Computed values

the reactant complex of the gas-phase ligand exchange SnCl2 + SiH(CH3)3 → SnHCl + SiCl(CH3)3, singlet by ωB97X-D3(BJ) -> d(Si–Cl) for the bond formed by the reaction 3.74 angstrom, Si-Cl Mayer bond order (bond formed by the reaction) 0.00
TS for the homogeneous vapor-phase exchange of ligands that converts SiCl$_{3}$CH$_{3}$ and Al(CH$_{3}$)$_{3}$ into SiCl$_{2}$(CH$_{3}$)$_{2}$ and Al(CH$_{3}$)$_{2}$Cl, on the singlet surface by ωB97X-D3(BJ) -> d(Si–Cl) of the breaking bond 2.22 angstrom, Si-Cl Mayer bond order (breaking bond) 0.75, d(Al–C) of the breaking bond 2.11 angstrom, Al-C Mayer bond order (breaking bond) 0.54, interatomic distance R(Si-C) of the incipient bond 2.17 angstrom, MBO of the forming Si–C bond 0.67
reactant complex of the gas-phase silylation ScCp2Cl + Si2H6 → Sc(SiH3)Cp2 + SiH3Cl, S = 0 by ωB97X-D3(BJ) -> d(Si–Cl) for the bond formed by the reaction 3.28 angstrom, Si-Cl Mayer bond order (bond formed by the reaction) 0.05
the intermediate in the aqueous cleavage of the Si-Cl bond of Si(SiH3)3-Cl (a cluster model of silicon after a halogen's etch) by HF, 6 further explicit waters, etchant at 1 mol/L, associative path; at this point: adduct by B3LYP-D4/C-PCM -> Si–Cl distance to the leaving group 2.619 angstrom, new Si–F bond length 1.773 angstrom, entering group–reaction centre–leaving group bond angle 180 °